{"compound": "ZrGa2Ge", "space_group": "P4/mmm", "method": "DFT (LDA)", "ΔEf [eV per atom]": -0.43}
{"compound": "Ga1 Li2 O4 Rh1", "space_group": "P2/m, no. 10", "method": "SevenNet-0 (machine-learned potential)", "remark": "without LO-TO splitting", "highest-frequency Γ mode without LO–TO splitting [cm^-1]": 511}
{"compound": "Al6 B1 In1 N8", "space_group": "P3m1, no. 156", "method": "DFT (PBEsol)", "V/N [Å^3/atom]": 10.5}
{"compound": "Cs2FCl", "space_group": "R-3m", "method": "hybrid DFT (HSE06)", "unit-cell edge length a [Å]": 4.585, "c lattice constant [Å]": 22.98, "mass density [g/cm3]": 3.815, "mean nearest-neighbour (NN) spacing [Å]": 3.193}
{"compound": "Ga2 Se2 Te1", "space_group": "R3m, no. 160", "method": "EV93", "calculated VBM–CBM gap [eV]": 0.00}
{"compound": "Br1 H2 I3 In2", "space_group": "Fmm2, no. 42", "method": "DFT (LDA)", "effective mass of electrons [m₀]": 0.26}
{"compound": "Cd1 Se2 Te2 Zn3", "space_group": "Pm, no. 6", "system": "-3.6% biaxial strain in the (010) plane, other dimensions held", "method": "DD-r2SCANH", "calculated smallest direct gap [eV]": 1.943}
{"compound": "Ba1 Cl3 I1 Sr1", "space_group": "R3m, no. 160", "method": "DFT (LDA)", "calculated smallest direct gap [eV]": 4.351}
{"compound": "Mg2 S5 Se1 Zn4", "space_group": "Pmm2, no. 25", "method": "hybrid DFT (HSE06)", "calculated smallest direct gap [eV]": 1.248}
{"compound": "Ag1 Al2 Au1 O4", "space_group": "P-6m2, no. 187", "system": "at 10 GPa", "method": "DFT (r2SCAN)", "V/N [Å^3/atom]": 10.5}
{"compound": "Cs1 K1 O2 Pd1", "space_group": "C2/m, no. 12", "method": "DFT (r2SCAN)", "V/N [Å^3/atom]": 18.7}
{"compound": "YZr2Rh3", "space_group": "P4/mmm", "method": "vdW-DF2", "electronic density of states near the Fermi level (within about 0.4 eV) [states/eV per atom]": 0.902}
{"compound": "Ag2 Ba1 Si2", "space_group": "I4/mmm, no. 139", "method": "DFT (PBEsol)", "lowest ω_opt(Γ) (< 0 if imaginary) [cm^-1]": 72.99}
{"compound": "Ge1 Hf1 O4", "space_group": "I-4m2, no. 119", "method": "SevenNet-0 (machine-learned potential)", "ΔEf [eV per atom]": -2.52}
{"compound": "O12 Sc6 W1", "space_group": "R-3, no. 148", "system": "+5.4% shear strain between [1-100] and [0001]", "method": "HLE16", "calculated smallest direct gap [eV]": 3.146}
{"compound": "YMnRuSi2", "space_group": "I-4m2", "method": "hybrid DFT (HSE06)", "magnetic moment per atom [μB per atom]": 0.59}